[r2SCAN+rVV10] BaHgIn (space group Imm2): Drude plasma frequency for E ∥ a = 2.72 eV, plasma frequency ωp along b = 2.36 eV, ωp (E ∥ c) = 2.59 eV, intraband plasma frequency maximised over crystal directions = 2.72 eV
[HSE06] K2AuP (space group Cmcm): computed energy gap = 1.5 eV
[r²SCAN] Hf4CuSi4 (space group C2/m): mean atomic volume = 16 Å^3/atom
[an independent-particle absorption spectrum (r2SCAN+U, shifted to HSE06's gap)] Ni2InSbO6 (space group R3), gap: HSE06, wavelength: 589, thickness: 500: computed offset of the absorption edge above Eg = 0.66 eV, index of refraction n for 589 nm light = 2.09, birefringence at 589 nm = 0.027
[Boltzmann equation in r2SCAN] BeZnSi2P4 (space group I-42m), temperature: 300: BTE-calculated mean phonon thermal conductivity κph at 300 K using the r²SCAN functional = 46.65 W m-1 K-1, smallest principal value of the lattice thermal conductivity tensor at 300 K from the Boltzmann transport equation with r²SCAN = 41.18 W m-1 K-1, anisotropy factor κ_lat(max)/κ_lat(min) at T = 300 K from the BTE with the r2SCAN meta-GGA = 1.20, average phonon broadening relative to mode frequency at 300 K from the BTE with the r2SCAN functional = 0.37 %, off-diagonal share of the lattice thermal conductivity at 300 K from r2SCAN Boltzmann transport = 0.27 %
[HSE06, on the structure from r2SCANh, of the electrons alone, at long wavelengths] calcium azide (space group Fddd): HSE06 refractive index = 1.713, birefringence at the HSE06 level = 0.377
[HSE06 with independent particles, at long wavelengths] delafossite CuInO2 (space group R-3m): HSE06 independent-particle birefringence in the long-wavelength limit = 0.158, n(0) (HSE06, IPA) = 2.02
[HSEsol] Rb2CdSnS4 (space group I-42m): computed minimum direct energy gap = 3.25 eV, computed electronic band gap Eg with SOC included = 3.21 eV, volumetric mass density = 4.11 g cm⁻³, E_hull (compound itself excluded from the hull) = 16 meV per atom